{"formula": "FeIn₃", "sg": "No. 136", "case": "(102) surface plane, treated as non-magnetic", "xc": "DFT-LDA", "γ_surf [J/m2]": 1.3}
{"formula": "Ba₂FeNbO₆", "sg": "No. 225", "case": "(221) surface plane", "xc": "r²SCAN", "γ_surf [J/m2]": 1.2}